Calculated properties

Formula; Symmetry; System; Theory; Remark; Result
B4 ZnO; -; Mg interstitial, direction-averaged, defect charge +2, carrier-phonon scattering not included; r²SCAN + T-matrix and Boltzmann transport; "this method missed its lab check on dopants that give free carriers; the defect's scattering is probably a little low; rough, as an atom is too loosely held to be harmonic"; "lattice thermal conductivity at 300 K for a defect concentration of 1 × 10¹⁷ cm⁻³ 48.1 W/(m K); phonon thermal conductivity at 300 K and a defect density of 1 × 10¹⁸ cm⁻³ 47.6 W/(m K); k_L (300 K, defect conc. 1e19 cm⁻³) 43.4 W/(m K); phononic thermal conductivity at 300 K with 1 × 10²⁰ defects per cubic centimeter 26.4 W/(m K); lattice thermal conductivity (LTC) with 1 × 10^21 defects/cm^3 at T = 300 K 7.51 W/(m K)"
α-quartz GeO2; P3121; F atom occupying an O lattice site complexed with a F atom occupying an O lattice site, charge +1, spin 1/2, about C1 symmetry, nucleus: O with 2 Ge at 1.75 Å, 1.75 Å from the atom with the most spin; HSE06; this charge is never the stable one; "principal component of A(¹⁷O) with the smallest absolute value -61.7 MHz; principal component of A(¹⁷O) with the second-largest magnitude -62.5 MHz; ¹⁷O principal hyperfine coupling constant (largest in magnitude) -104 MHz; core-polarisation term of the isotropic ¹⁷O HFCC 9.53 MHz"
corundum (Al2O3); -; Zr atom occupying an Al lattice site complexed with a Ge atom occupying an Al lattice site, charge +1, spin 1/2, about C3 symmetry, nucleus: Al with 6 O at 1.83 to 1.98 Å, 3.41 Å from the atom with the most spin, mean of 3 alike; PBEsol on HSE06 geometries; "this charge is never the stable one; the isotropic part lacks core polarization"; "²⁷Al Fermi contact coupling A_iso 5.52 MHz; ²⁷Al dipolar hyperfine coupling b (A_∥ = a_iso + 2b) 0.64 MHz"
single-silanol α-cristobalite SiO2(101) (4.9 nm⁻²) dosed with 4.9 nm⁻² HCl; -; one impact of a neutral 25 eV Ar atom, θ = 0°, aim point 0.1 Å from the topmost Si atom, impact parameters 1.42 Å to Cl at 2.3 Å above the top and 0.07 Å to H at 0.8 Å above the top, T = 0 K, depth positive below the host's topmost atom and negative above; r²SCAN molecular dynamics; "the total energy wasn't well conserved; one trajectory, not a mean"; "projectile's kinetic energy 1.2 fs into the simulation 25.00 eV; projectile's kinetic energy 7.1 fs into the simulation 24.89 eV; projectile's kinetic energy 13 fs into the simulation 24.14 eV; projectile's kinetic energy 19 fs into the simulation 21.15 eV; projectile's kinetic energy 24 fs into the simulation 17.33 eV; projectile's kinetic energy 26.7 fs into the simulation 16.15 eV"
decomposition of adsorbed Al(Me-amd)(CH3)2 to surface-bound Al(Me-amd)(CH3) and CH3 fragments over Al/Ru-terminated RuAl(110); -; Me-amd: N,N'-dimethylacetamidinate; RPBE//rev-vdW-DF2; -; "activation energy from the adsorbed reactant 0.21 eV; apparent activation energy relative to the gas-phase reactant 0.25 eV"
scission of the Si–Si bond in the Si native oxide model cluster SiH(OSiH3)(SiH3)-SiH3 by aqueous HF2⁻; -; plus 3 explicit H2O, etchant conc. 1 M, proceeding associatively; ωB97M-V/SMD//B3LYP-D4; this method missed its lab check; "gas-phase electronic energy term in the Gibbs free energy barrier ΔG‡ at 25 °C -29.7 kJ mol⁻¹; continuum solvation contribution to the Gibbs energy of activation at 25 °C 43.8 kJ mol⁻¹; zero-point vibrational energy (ZPVE) contribution to the Gibbs energy of activation at 25 °C -1.2 kJ mol⁻¹; thermal contribution to the activation enthalpy (excluding zero-point energy) at 25 °C -0.9 kJ mol⁻¹; entropic contribution (−TΔS‡) to the Gibbs free energy of activation at 25 °C 56.0 kJ mol⁻¹"
amorphous phase of In-Ga-Zn-O with 3:2:1 cation stoichiometry; -; O atom (neighbours Ga at 1.88 Å (which has 6 O), In at 2.19 Å (6 O), In at 2.20 Å (6 O)), defect-free quenched configuration #5, spectral broadening 1 eV, measured ZnO peak used as the energy calibration standard; LAK with a full core hole on r²SCAN geometries; "not checked against measurements; a learned potential made the glass"; "X-ray absorption cross-section σ at O K-edge peak 1 of 2 1.05 Mb; O K-edge XAS intensity at the top of peak 2 of 2 (as a cross section) 0.91 Mb"
elementary step CHCHCCHO* + * → CHCHCCO* + H* on Ir(100); -; -; RPBE//rev-vdW-DF2; -; activation energy from the adsorbed reactant 0.48 eV
ZnTe; F-43m; interstitial H at the perfect screw dislocation, 1/2⟨110⟩ Burgers vector, ⟨110⟩ line direction, most stable core configuration found, defect spacing 17.3 Å along the line; dielectric-dependent r²SCAN hybrid on r²SCAN geometries; the same calculation in r2SCAN missed its lab check in Si; binding energy to the dislocation (positive = attractive) for a mid-gap Fermi level, charge state -1 at the core and +1 in the bulk 1.69 eV
bare CaO(100) surface; -; reaction Ca* + ZrCl4(g) → [1 Zr in Ca's place, with 2 Cl adsorbed]* + CaCl2(g) at a top Ca atom (originally bonded to 5 O), surface unit cell of 1.37 nm²; RPBE//r²SCAN+rVV10; not checked against measurements; reaction energy for the conversion step -1.85 eV
near-interface H interstitial at SiO2 on GaN(1-100); -; 1.3 Å into GaN from interface 2, bonded to 1 N in charge state +1 and to 3 Ga in charge state -1; HISS; "one site in one model; its depth differs with its charge; the same calculation in HSE06 missed its lab check"; defect transition level (+1/-1) above E_V of GaN 3.51 eV
shorted metal-ferroelectric-metal structure of Pca2_1 ZrO2(001) with Ti-terminated TiN(111) as top and bottom electrodes; -; 8 cation planes thick, rock-salt TiN strained to fit the film, abrupt single-domain model, polarization counted from cubic fluorite, with 1 O added for each outermost cation at its top interface, polarized toward the top interface; r²SCAN+rVV10; not checked against measurements; out-of-plane polarization at the film center normalized to the bulk value 104 %
amorphous HfO2 with 6.7 F per nm²; -; "surface Hf atom (bonded to 6 O, and to Cl of the adsorbate; 3.5 Å below the adsorbate-free surface's top heavy atom) beside reacted Si2Cl6 (split into Cl5FSi2 (with F from the slab, on Hf) and Cl (on Hf)), coverage 0.84 per nm²"; HSE06 ΔSCF on r²SCAN+rVV10 geometries; "its lab check passed, but had no case like this; one small patch, and a learned potential made the glass; the surface is metastable, as it has a lower form; other products may be lower; less sure for a transition metal in a compound"; Hf 4f7/2 binding energy shift relative to the substrate peak 0.35 eV
4H-SiC; P63mc; Se on C's site, 4H polytype, charge +1, spin 1/2, on the hexagonal site of C, about Cs symmetry, nucleus: Si with 3 C at 1.84 Å and 1 Se at 2.35 Å, with the most spin; r²SCAN on HSE06 geometries; the isotropic part lacks core polarization; "isotropic hyperfine interaction with the ²⁹Si nucleus -75.0 MHz; anisotropic HF interaction constant b for ²⁹Si (defined by A∥ = a + 2b) -32.9 MHz"
reduced-density amorphous InGaZnO4 (ρ = 5.53 g cm⁻³); -; "O atom (bonded to 1 In and 2 Ga; 3.09 Å from the defect) (the lower in coupling of 2 such) at an O vacancy with one H 2.7 Å away (charge -1; as H on metal; the missing O was bonded to 1 Ga and 2 Zn; the metals nearest to the vacant site are Ga at 1.4 Å, Zn at 1.8 Å, Ga at 2.9 Å, Zn at 3.4 Å and Ga at 3.7 Å)"; LAK on r²SCAN geometries; "such values missed their lab check; a learned potential made the glass; metals trap two of the electrons, and in HSE06 such forms are almost never as stable as charge +1"; ¹⁷O C_Q 4.78 MHz
MoN; Pnma; Nb diffusion via vacancies, on the Mo site, paired with a V_Mo, axes b < c < a; PBEsol on r²SCAN geometries; "not checked against measurements; the perfect host can distort, which makes this less sure; activation energies built on it missed their lab check"; "activation energy for migration in the [010] direction 3.27 eV; upper bound on the 3D migration barrier 3.27 eV; E_saddle,max (solute hops) − E_min (solute–vacancy pair) 2.74 eV"
BPSG with an atomic ratio B:P:Si = 3:2:14 (modeled as Si28B6P4O75); -; reaction Si-O + CH3OH → Si-OCH3 + H-O of one molecule with one Si-O bond, mean from a sample of 3 typical bonds; PBE0-D3(BJ) on r²SCAN+rVV10 geometries; "barely checked against measurements; the glass is a bond-switching model; probably about 0.2 eV too low, to judge by coupled cluster on molecules; at some sites a higher saddle may lie on the way"; "saddle-point energy (isolated molecule + pristine glass taken as zero) 1.76 eV; activation energy E_a from the lowest-energy pre-reaction state at the bond 1.57 eV"
clean Si0.5Ge0.5(001) (2 × 1); -; band of the antisymmetric C-H stretch of CH3 bonded to Si (2 modes per cell) at the reacting site after the step SiH3CH3(g) → SiH2CH3* + H* (at the two atoms of one dimer (bare Si and bare Si)), 2.5 nm² supercell; rev-vdW-DF2; "not checked against measurements; the product may have lower forms"; out-of-plane IR intensity per cell 3.4 km/mol
diffusion of the pair of substitutional As and a vacancy on Si sites along the (131) twin boundary in C54 TiSi2; -; with a the shortest axis and c the longest; RPBE; not checked against measurements; "migration barrier E_m, [10-1] direction 1.56 eV; in-plane hopping barrier perpendicular to [10-1] 1.61 eV; migration barrier along the easiest direction, referenced to bulk 0.86 eV; migration barrier in the easiest direction minus the bulk's, plus the segregation energy -0.32 eV"
a-InGaO (In:Ga = 1:5); -; "O atom (bonded to 1 In and 2 Ga; 3.31 Å from the defect) at an O vacancy holding one H (charge +1; as H on metal; the missing O was bonded to 1 In and 2 Ga; nearest metals Ga at 1.7 Å, In at 2.2 Å, Ga at 2.8 Å, Ga at 3.0 Å and Ga at 3.3 Å)"; r2SCAN; "such values missed their lab check; a learned potential made the glass; includes a lasting rearrangement of the glass; the sign means little, as η is near 1"; "¹⁷O C_Q 5.11 MHz; EFG tensor asymmetry 0.91"
adsorbed SiH3N(CH3)2 splitting into adsorbed N(CH3)2 and SiH3 on Co/Si-terminated CoSi(100) predosed with 0.6 iPr-dad per nm²; -; 1.56 nm² cell, iPr-dad: 1,4-diisopropyl-1,4-diazabutadiene; RPBE//rev-vdW-DF2; only an estimate, as no saddle converged; apparent activation energy relative to the gas-phase reactant 0.21 eV
β-Si3N4 (0001) face with 6.0 NH2/nm² plus 6.0 NH/nm², after 4.0/nm² of the NH2 were swapped for Cl; -; one impact of a neutral 25 eV Ar atom, normal incidence aimed 1.45 Å from Cl and 1.65 Å from H, these being 0.3 Å above and 0.8 Å below the top respectively, slab at 0 K; r²SCAN molecular dynamics; one trajectory, not a mean; "max. recoil KE of any N slab atom 4.09 eV; max. recoil KE of any H slab atom 0.79 eV; max. recoil KE of any Cl slab atom 6.13 eV"
reaction CH* → C* + H* on Al/Cu-terminated η2-CuAl(001) (axes b < c < a); -; -; optB88-vdW//rev-vdW-DF2; not checked against measurements; ΔE_rxn (species adsorbed separately) 0.73 eV
the transition state of the gas-phase abstraction RhH(PF3)4 + H → Rh(PF3)4 + H2; -; doublet path; ωB97X-D3(BJ); -; "magnitude of the imaginary vibrational frequency 472 cm⁻¹; overall charge on the first reactant's atoms by Hirshfeld (stockholder) partitioning -0.03 e; sum of atomic spin populations over the first reactant 0.17"
H/NbN(100) with 1.3 H atoms nm⁻² adsorbed on the originally clean surface; -; surface unit cell of 0.78 nm²; rev-vdW-DF2//r²SCAN+rVV10; -; "electronic work function 4.05 eV; change in work function from the unmodified surface 0.49 eV"
dissociation of TaI5* into TaI4* and I* on the Si-terminated TaSi2(10-12) surface precovered with 11.8 Si atoms/nm²; -; 1.53 nm² surface supercell; harmonic transition-state theory on rev-vdW-DF2; "this method missed its lab check on clean surfaces' barriers; an adsorbed state may be short-lived; the saddle has no imaginary mode on a rigid slab; may be too fast, as any rise to the separated fragments isn't counted"; "lg(k_fwd/s⁻¹) at 200 °C 11.9; lg(k_fwd/s⁻¹) at 300 °C 12.0; lg(k_fwd/s⁻¹) at 400 °C 12.1"
dissociative electron attachment to gas-phase Cr(CO)5(PH3) producing Cr(CO)4(PH3)⁻ and CO; -; -; PBE0-D3(BJ)//ωB97X-D3(BJ); not checked against measurements; thermochemical reaction threshold ΔE(0 K) 0.14 eV
gaseous TaS2; -; name: tantalum disulfide; G0W0@ωB97X-D3(BJ)//ωB97X-D3(BJ); not checked against measurements; "binding energy of occupied level 1, counted from the highest, with levels of like energy grouped 8.4 eV; binding energy of occupied level 2, counted from the highest, with levels of like energy grouped 9.0 eV; binding energy of occupied level 3, counted from the highest, with levels of like energy grouped 10.0 eV; binding energy of occupied level 4, counted from the highest, with levels of like energy grouped 10.2 eV; binding energy of occupied level 5, counted from the highest, with levels of like energy grouped 10.6 eV; binding energy of occupied level 6, counted from the highest, with levels of like energy grouped 10.9 eV"
reaction Hf(N(CH3)2)4(NH2)* → Hf(N(CH3)2)3(NH2)* + N(CH3)2* on Hf/N-terminated HfN(100); -; -; RPBE//rev-vdW-DF2; -; activation energy from the adsorbed reactant 0.55 eV
adsorbed MoOCl4 reacting with adsorbed H to give adsorbed MoOCl3 plus adsorbed HCl on the Si-terminated (110) surface of Mo3Si precovered with 14.8 H per nm²; -; 1.35 nm² surface supercell; harmonic transition-state theory on rev-vdW-DF2; "this method missed its lab check on clean surfaces' barriers; the layer rearranges into a higher form than its reference, and a lower one may exist; it may split as it lands; the barrier may be too high, as the path starts above the reactants' lowest state; the barrier may be too low, as DFT didn't follow the whole path; may be too fast, as any rise to the separated fragments isn't counted"; "log10 of the forward reaction rate per site in s⁻¹ at unit coverages and 200 °C -6.3; log10 of the forward reaction rate per site in s⁻¹ at unit coverages and 300 °C -2.8; log10 of the forward reaction rate per site in s⁻¹ at unit coverages and 400 °C -0.3"
ZB GaAs; -; Au atom occupying a Ga lattice site, charge +1, spin 3/2, about C3v symmetry, nucleus: As with 4 Ga at 2.45 to 2.46 Å, 6.21 Å from the atom with the most spin, mean of 3 alike; PBEsol on HSE06 geometries; "the ground state is unsure; not a gapped ground state in this method; the isotropic part lacks core polarization; in a test radical the isotropic part was over 25% off the all-electron value"; "isotropic part of the ⁷⁵As hyperfine interaction 12.2 MHz; ⁷⁵As anisotropic hyperfine constant b (A∥ = a + 2b) 4.07 MHz"
amorphous phase of In-Ga-Zn-O with 3:1:1 cation stoichiometry; -; "In atom (with a share of the trapped electrons; neighbours O at 2.16, 2.18, 2.31 and 2.57 Å; nearest metal Zn at 2.68 Å; 2.62 Å from the defect) at an O vacancy holding one H (charge -1; as H on metal; the missing O was bonded to 2 In and 2 Zn; nearest metals Zn at 1.8 Å, Zn at 1.9 Å, In at 2.1 Å, In at 2.6 Å and Zn at 3.7 Å)"; LAK ΔSCF on r²SCAN geometries; "not checked against measurements; a learned potential made the glass; it may ionize in a larger cell; metals trap two of the electrons, and in HSE06 such forms are almost never as stable as charge +1; without the cell's charged background, about 0.2 eV higher per unit of positive charge"; In 3d core-level binding energy shift relative to the In average in the defect-free film -0.71 eV